| compound | space group | case | functional | remark | result | measured |
|---|---|---|---|---|---|---|
| WO3 | P4/nmm | Se substituting for W, 1 in 8 | optB86b-vdW | - | calculated largest spacing between adjacent energy levels near the Fermi level 1.378 eV; calculated energy gap between occupied and unoccupied states 1.378 eV | undoped WO3 (phase not stated): band gap 2.8 eV (indirect, approximate) |
| ScSb3Se6 | Cm, monoclinic | neutral Sb monovacancy (site 2 of 3), cell size N_atoms = 30 | HSE06+D3(BJ) | doubtful: a missing or small moment may come from starting with too little spin, or none | calculated largest spacing between adjacent energy levels near the Fermi level 0.725 eV; calculated energy gap between occupied and unoccupied states 0.000 eV | - |
| CdZn6O7 | Imm2 | Al substituting for Zn (site 3 of 3), 1 in 12 | hybrid DFT (HSE06) | - | calculated largest spacing between adjacent energy levels near the Fermi level 1.590 eV; calculated energy gap between occupied and unoccupied states 0.000 eV | - |
| HfTi2GeO8 | Pmm2, orthorhombic | F replacing O (site 6 of 8), substitution level 1/32 | hybrid DFT (HSE06) | - | calculated largest spacing between adjacent energy levels near the Fermi level 3.719 eV; calculated energy gap between occupied and unoccupied states 0.000 eV | - |
| Sc2In2Al3N7 | R-3m, rhombohedral | - | DFT-PBEsol | - | calculated largest spacing between adjacent energy levels near the Fermi level 1.321 eV; calculated energy gap between occupied and unoccupied states 1.321 eV | - |
| ScSCl | Pmmn, orthorhombic | Ga replacing Sc, substitution level 1/8 | HSE06+D3(BJ) | - | calculated largest spacing between adjacent energy levels near the Fermi level 2.699 eV; calculated energy gap between occupied and unoccupied states 2.699 eV | - |
| GaAl2PSb2 | Cm, monoclinic | S replacing P, substitution level 1/6 | HLE16 | - | calculated largest spacing between adjacent energy levels near the Fermi level 1.069 eV; calculated energy gap between occupied and unoccupied states 0.000 eV | - |
| BaTiV2O8 | P-3m1, trigonal | S replacing O (1-fold site), substitution level 1/24 | M08-SO | - | calculated largest spacing between adjacent energy levels near the Fermi level 5.777 eV; calculated energy gap between occupied and unoccupied states 5.777 eV | - |
| Mg2V2O7 | C2/c | neutral V vacancy, 44-atom cell | HSEsol | - | calculated largest spacing between adjacent energy levels near the Fermi level 2.649 eV; calculated energy gap between occupied and unoccupied states 2.649 eV; net spin magnetic moment per cell 1 μ_B; largest local magnetic moment (spin contribution) 0.363 μ_B | - |
| Cd6HgSe7 | R3m | Mg substituting for Cd (site 4 of 6), 1 in 18 | hybrid DFT (HSE06) | - | calculated largest spacing between adjacent energy levels near the Fermi level 1.039 eV; calculated energy gap between occupied and unoccupied states 1.039 eV | - |
| Cd2ZnS2Se | Cm | neutral S vacancy (next to 4 Cd), 24-atom cell | r2SCAN+rVV10 | - | calculated largest spacing between adjacent energy levels near the Fermi level 1.605 eV; calculated energy gap between occupied and unoccupied states 1.605 eV | - |
| CaSc2O4 | Cmcm, orthorhombic | In replacing Ca, substitution level 1/6 | AM05 | - | calculated largest spacing between adjacent energy levels near the Fermi level 2.711 eV; calculated energy gap between occupied and unoccupied states 0.000 eV | - |